Computed values

At the HISS level, the v_{Si}–H_{i} center in α-quartz SiO2 (P3_221, #154) (net magnetization 0 μB (q = -1), 1 μB (q = -2)) (remark: a lower electronic state was found; one charge is never the lowest (negative U); one vibration describes it poorly; such values missed their lab check) shows a Huang Rhys factor (charge -1, from the geometry of charge -2) of 71, an effective phonon energy (charge -1, along the -1/-2 configuration coordinate) of 51 meV and an effective phonon energy (charge -2, along the -1/-2 configuration coordinate) of 31 meV.